Calculated properties

compound, system, theory, remark, result
reaction Ru(dmpd)2* + O* → Ru(CH3C(CH)CHC(CH2)CH3)(dmpd)* + OH* on Ru(0001), "dmpd: 2,4-dimethylpentadienyl", harmonic transition-state theory on RPBE//rev-vdW-DF2, "a lower path, on which other bonds change too, may exist", "log10 k_fwd (s⁻¹ per site, unit coverages) at 200 °C -2.3; log10 k_fwd (s⁻¹ per site, unit coverages) at 300 °C 0.5; log10 k_fwd (s⁻¹ per site, unit coverages) at 400 °C 2.4; log10 of the reverse rate constant in s⁻¹ at 300 °C, per site at unit coverages -10.2"
reaction MoCpN(CO)2* → MoCpN(CO)* + CO* on Mo(110), -, harmonic transition-state theory on optB88-vdW//rev-vdW-DF2, the same calculation in rev-vdW-DF2 missed its lab check on barriers, "log10 of the forward rate constant in s⁻¹ at 200 °C 2.7; log10 of the forward rate constant in s⁻¹ at 300 °C 4.6; log10 of the forward rate constant in s⁻¹ at 400 °C 5.9; log10 of the reverse rate constant in s⁻¹ at 300 °C, per site at unit coverages 7.5"
*CH2CHCHCH2O → *CH2CHCHCH2 + *O over Rh(211), -, harmonic transition-state theory on optB88-vdW//rev-vdW-DF2, the same calculation in rev-vdW-DF2 missed its lab check on barriers, "log10 of the forward rate constant in s⁻¹ at 200 °C 5.8; log10 of the forward rate constant in s⁻¹ at 300 °C 7.2; log10 of the forward rate constant in s⁻¹ at 400 °C 8.1; log10 of the reverse rate constant in s⁻¹ at 300 °C, per site at unit coverages -0.7"
cyclo[CH(O)CHCH2CHCHCH]* + * → cyclo[CCH(O)CHCH2CHCH]* + H* over Ir(211), -, harmonic transition-state theory on optB88-vdW//rev-vdW-DF2, the same calculation in rev-vdW-DF2 missed its lab check on barriers, "log10 of the forward rate constant in s⁻¹ at 200 °C 2.3; log10 of the forward rate constant in s⁻¹ at 300 °C 4.2; log10 of the forward rate constant in s⁻¹ at 400 °C 5.5; log10 of the reverse rate constant in s⁻¹ at 300 °C, per site at unit coverages 5.1"
SiCl3F* → SiCl2F* + Cl* on the Si-terminated CoSi2(111) surface, -, harmonic transition-state theory on rev-vdW-DF2, this method missed its lab check on barriers, "log10 of the forward rate constant in s⁻¹ at 200 °C 1.0; log10 of the forward rate constant in s⁻¹ at 300 °C 3.0; log10 of the forward rate constant in s⁻¹ at 400 °C 4.3; log10 of the reverse rate constant in s⁻¹ at 300 °C, per site at unit coverages -3.6; log10 of the reaction probability per incident gas molecule at 300 °C -10.1"
the reaction Ni(Me-amd)2* → Ni(Me-amd)* + Me-amd* on Al/Ni-terminated NiAl(110), "Me-amd: N,N'-dimethylacetamidinate", harmonic transition-state theory on RPBE//rev-vdW-DF2, the saddle has no imaginary mode on a rigid slab, "log10 of the forward rate constant in s⁻¹ at 200 °C 8.7; log10 of the forward rate constant in s⁻¹ at 300 °C 9.4; log10 of the forward rate constant in s⁻¹ at 400 °C 9.9; log10 of the reverse rate constant in s⁻¹ at 300 °C, per site at unit coverages 4.0; log10 of the reaction probability per incident gas molecule at 300 °C -4.2"